First-principles data

At the r²SCAN+rVV10 level, a 2-atom Al cluster on TiN(111), with a full layer of NH in the places of the next N (lowest form found, unreacted with the surface) (remark: this method missed its lab check; an idealized termination) shows an E_b/n relative to isolated adatoms (positive = attractive) of -0.16 eV, an adatom detachment energy (one atom, final state an isolated adatom) of -0.32 eV, a formation energy per atom relative to the bulk metal of 0.34 eV and an E_b = (E_slab + n E_atom − E_cluster/slab)/n of 3.40 eV.